Computed values

| Formula | Space group | Case | Theory | Remark | Result |
|---|---|---|---|---|---|
| pair of W(110) electrodes separated by amorphous Al2O3 | - | Al atom (bonded to 3 O at 1.76 to 2.05 Å and 2 W at 2.62 to 3.13 Å; 2.3 Å into the amorphous Al2O3 from the electrode's outer plane) in a stack | r2SCAN ΔSCF | atoms' shifts narrowly missed their lab check; one small model of the interface; the stack has a lower, rebuilt form; the oxide's binding energies are probably too high | core-level Al 2p binding energy (from the Fermi level, calibrated to one measured line) 73.89 eV |
| bare α-MoO3(010) | - | ligand transfer O* + BF3 → O-BF2* + F*, which hands F to a top Mo atom (originally bonded to 6 O), 1.29 nm² cell | rev-vdW-DF2//r2SCAN+rVV10 | not checked against measurements; a structure isn't fully relaxed; no saddle was found; the slab may be too thin | activation barrier (from the adsorbed state) 0.79 eV; overall barrier (largest rise from any state to a later one) 0.79 eV |
| monoclinic HfO2 | P21/c | Ti on Hf's site, charge -1, spin 1/2, about C1 symmetry, nucleus: Hf with 7 O at 2.05 to 2.26 Å, 3.4 Å from the atom with the most spin | r2SCAN on HSE06 geometries | hardly checked against measurements for such a metal; the isotropic part lacks core polarization | isotropic ¹⁷⁷Hf hyperfine coupling a 7.96 MHz; axial ¹⁷⁷Hf hyperfine coupling b (A∥ = a + 2b) 0.13 MHz |
| gas-phase reaction Be(NMe2)2 → BeH(NMe2) + MeN=CH2 | - | - | CCSD(T)//PBE0-D3(BJ) | not checked against measurements | reaction enthalpy at 298 K 183.9 kJ/mol |
| polycrystalline L12 Al3Sc interconnect line with no liner | - | 2:1 depth:width trench, 295 K, diffuse surface scattering, grain length = wire width | r2SCAN + a Boltzmann-Landauer line model | not checked against measurements; some of the line model's inputs missed their lab checks; the grain boundaries' resistance may depend on the cell | total resistivity (8 nm wide trench) 41.2 μΩ cm; total resistivity (10 nm wide trench) 34.2 μΩ cm; total resistivity (15 nm wide trench) 24.8 μΩ cm; total resistivity (20 nm wide trench) 20.1 μΩ cm; total resistivity (50 nm wide trench) 11.6 μΩ cm |
| the reaction CoSi(s) + SiH4(g) → CoSi2(s) + 2 H2(g) | - | - | RPBE//rev-vdW-DF2 | not checked against measurements | electronic reaction energy -0.15 eV; reaction free energy with each gas at 1 bar (200 °C) -0.67 eV; reaction free energy with each gas at 1 bar (300 °C) -0.77 eV; reaction free energy with each gas at 1 bar (400 °C) -0.87 eV |
| Pca2₁ HfO2 with 6.25% Pb on cation sites, compensated by vacancies on 3.12% of O sites | - | mechanically free, single Hf30Pb2O62 SQS, monodomain, long axis as 1, polarization as 3, sign of P taken from the fluorite reference | r2SCAN+rVV10 | - | clamped-ion piezoelectric constant e33 0.62 C/m²; internal-strain part of the piezoelectric constant e33 -1.91 C/m²; clamped-ion elastic constant C33 425 GPa |
| alpha-quartz silica | - | complex formed by magnesium on the silicon site and boron on the silicon site, charge 0, C1 symmetry, local vibrational mode: the highest of 4 | RPBE at r2SCAN's lattice | its lab check passed, but had no case like this | harmonic wavenumber 1346 cm-1 |
| C | Fd-3m | Br on C's site, charge +1, no free-carrier scattering, 1e20 defects/cm³, 300 K, relaxation-time approximation | PBEsol (partly with r2SCAN force constants) + T-matrix and Boltzmann transport | the same calculation in r2SCAN missed its lab check on dopants that give free carriers; from a small supercell, whose images affect the defect strongly; the force constants are rough | phonon frequency (below which 50% of the heat is carried) 9.5 THz; phonon mean free path (below which 50% of the heat is carried) 130 nm |
| clean W(110) vs. amorphous HfO2 with 6.7 OH/nm² | - | initial uptake of tetrakis(dimethylamido)hafnium after the inhibitor trimethoxy(phenyl)silane (100 Pa; a layer with a one-molecule gap in each cell wherever it stays), gas-phase precursor at a pressure of 10 Pa | transition-state theory on optB88-vdW//r2SCAN+rVV10 (no better than guessing on published processes) | r2SCAN+rVV10 missed its lab check on sticking probabilities; first steps on ideal surfaces, not a film's selectivity; one patch of a glass that a learned potential made; the limits are for a further step that takes 1 s or no time; this approach missed its lab check on selectivity; uptake on HfO2 is rough; uptake on W(110) may be too high | lower limit of log10 of the uptake rate on W(110) over that on HfO2 (150 °C) 4.2; upper limit of log10 of the uptake rate on W(110) over that on HfO2 (150 °C) 5.5 |
| silicon | Fd-3m | substitutional Al on the Si site at the interstitial-type Frank partial dislocation, Burgers vector 1/3⟨111⟩, line along ⟨110⟩, fault plane (111), core structure: 5/7 ring, with every atom fourfold, one defect per 15.4 Å of line | r2SCAN | - | distance from Al to its nearest atom (in the bulk, charge -1) 2.41 Å; Löwdin charge of Al (in the bulk, charge -1) 0.04 e |
| reaction Si2H5(NiPr2)(g) + e⁻ → SiH2(NiPr2)(g) + SiH3⁺(g) + 2e⁻ | - | parent molecule: (diisopropylamino)disilane | r2SCAN-D4//ωB97X-D3(BJ) | not checked against measurements | thermochemical threshold energy at 0 K 11.22 eV |
| amorphous In-Ga-Zn oxide (In:Ga:Zn = 10:1:1) | - | O atom (bonded to 3 In at 2.03 to 2.18 Å), defect-free, quenched sample 3 | HSE06 on r2SCAN geometries | such values missed their lab check; a learned potential made the glass | quadrupole coupling C_Q of ¹⁷O 4.38 MHz |
| polar orthorhombic (Pca21) Hf0.5Zr0.5O2 with Mg on 3.12% of the cation sites, compensating vacancies on 1.56% of the O sites and uncompensated vacancies on 3.12% of the O sites | - | stress-free, one quasi-random Zr16Hf15MgO61 cell, single domain, axis 1 the long one and 3 along the polarization as counted from fluorite | LDA | not checked against measurements | piezoelectric constant e33 -1.54 C/m²; piezoelectric constant e31 -0.58 C/m²; piezoelectric constant e32 -1.17 C/m²; piezoelectric constant e15 0.04 C/m²; piezoelectric constant e24 0.92 C/m² |
| amorphous SiBCN (hydrogen content 8 at.%, cell composition Si28B24N54C8H10) | - | one CH4 molecule, static structure, most stable location in one simulation box, center-to-nearest-atom distance in undisturbed glass: 3.09 Å, shortest H···H contact: 2.58 Å | r2SCAN+rVV10 | the glass is a bond-switching model; for the intact gas, which may also react with the glass | Bader charge of the molecule -0.01 e; longest bond length in the molecule 1.095 Å; largest displacement of an atom of the glass 0.02 Å; strain energy of the glass 0.00 eV |
| SiO2/4H-SiC (polar faces) | - | Si atom (bonded to 1 O at 1.69 Å, 1 H at 1.72 Å and 3 C at 1.90 to 1.91 Å; bonded to the added H; 0.8 Å into the 4H-SiC from the interface at the Si face (0001) of 4H-SiC) at interstitial H (charge -1; 2.5 Å into the 4H-SiC from the interface at the Si face (0001) of 4H-SiC) in a stack | PBEsol ΔSCF on HSE06 geometries | atoms' shifts narrowly missed their lab check; one small model of the interface; the frozen core made Si's shifts 12% too large in test molecules | core-level Si 2p binding-energy shift (relative to the mean line inside the 4H-SiC without the defect) -0.32 eV; initial-state part of the Si 2p shift (relative to the mean line inside the 4H-SiC without the defect) -0.53 eV; final-state (screening) part of the Si 2p shift (relative to the mean line inside the 4H-SiC without the defect) 0.21 eV |
| interstitial H near the interface of GeO2 on Ge(001) | - | 0.8 Å into the amorphous GeO2 from interface 1, bonded to 1 O at charge +1, bonded to 1 O at charge -1 | r2SCAN | one site in one model; a metastable level in HSE06; includes a wider rearrangement of the stack; the H stays a proton, with its electrons on the stack's own atoms; the same calculation in HSE06 missed its lab check | transition level above valence band of Ge (0/-1) 0.16 eV |
| low-density a-InGaZnO4 model with ρ = 5.53 g·cm⁻³ | - | In atom (bonded to 6 O; 3.83 Å from the defect) at interstitial H (charge -1; as H on metal; nearest metals Zn at 1.6 Å, Ga at 2.0 Å, Zn at 3.0 Å, Zn at 3.1 Å and In at 3.2 Å) | HSE06 on r2SCAN geometries | such values missed their lab check, which had only other elements; a learned potential made the glass; usually not the lowest form at this charge | quadrupole coupling C_Q of ¹¹⁵In -221 MHz |
| Cu(111) (clean surface) | - | reaction HfCp(NMe2)3 → Hf(C5H5)(NMe2)2* + NMe2* (HfCp(NMe2)3 = (cyclopentadienyl)tris(dimethylamido)hafnium) at a full inhibitor layer of 1,2,4-triazole (bound by triazole → C2H2N3* + ½ H2; 5.4 per nm²), 1.48 nm² of surface per supercell | optB88-vdW//r2SCAN+rVV10 | not checked against measurements; a lower path may exist; an unconfirmed saddle; the inhibitors move aside, over an unknown barrier | transition-state energy (relative to the separated reactants) 0.82 eV; activation barrier (from the adsorbed state) 2.38 eV; shift of the transition-state energy by the inhibitor (inhibited less uninhibited surface, each at its best site) 1.22 eV |
| the aqueous cleavage of the Ge-Ge bond of GeH(GeH3)F-GeH3 (a cluster model of germanium) by HF2⁻ | - | 3 further explicit waters, etchant at 1 mol/L, an alternative to the lowest path found, direct path with no adduct | ωB97M-V/C-PCM//B3LYP-D4 | this method missed its lab check; rough, as a constrained structure stands in for a saddle; ωB97M-V's barriers for Ge and SiGe are far above those from measured etch rates | Gibbs energy barrier at 25 °C (largest rise from the reactants or any minimum reached first) 149.5 kJ/mol |
| amorphous Si3N4 with 4.3×10¹⁴ cm⁻² NH2 and 4.3×10¹⁴ cm⁻² NH | - | reaction N-H* + MoCl5 → N-MoCl4* + HCl at a full inhibitor layer of benzoic acid (bound by PhCOOH + NH2* → C7H5O2* + NH3; 4.3 per nm²), less one molecule per cell,, 10 Pa gas pressure, 1.16 nm² cell | transition-state theory on rev-vdW-DF2//r2SCAN+rVV10 | not checked against measurements; its edge-sharing tetrahedra may be unusually reactive; one patch of a glass that a learned potential made; the slab has a lower form; with estimated vibrations | Arrhenius activation energy of the reaction from the adsorbed state (400 °C) 2.04 eV; log10 of the rate constant of the reaction from the adsorbed state in s⁻¹ (400 °C) -4.6; log10 of the reverse rate constant in s⁻¹ (400 °C) 9.0; log10 of the reaction probability per collision (400 °C) -17.6 |
| MoF6* → MoF5* + F* on Mo(110) with 10.7 × 10¹⁴ F atoms/cm² present beforehand | - | slab area 1.12 × 10⁻¹⁴ cm² per cell | rev-vdW-DF2 | this method missed its lab check on clean surfaces' barriers; the layer rearranges into a higher form than its reference, and a lower one may exist; the layer has a lower arrangement that the search missed; DFT didn't follow the whole path | activation barrier from the adsorbed reactant 0.29 eV |
| nitrogen on oxygen's site in a stack of monoclinic HfO2(001) sandwiched between TaN(001) electrodes | - | 2.1 angstrom from the electrode's outer atomic plane at interface no. 1, bonding partners 2 Hf and 1 Ta, 7.5×10¹³ per square centimetre | PBEsol | one site in one model | number of Bader electrons that the electrode gains from the defect 0.36; Bader charge of the N atom -1.67 e |
| the reactant complex of the gas-phase reaction HfCpCl3 + B(OH)(OSiH3)2 → Hf(OB(OSiH3)2)CpCl2 + HCl | - | singlet; second reactant: a molecular model of boron's hydroxyl; surface modeled: silica | ωB97M-V//ωB97X-D3(BJ) | not checked against measurements | enthalpy at 298 K relative to the separated reactants -40.6 kJ/mol |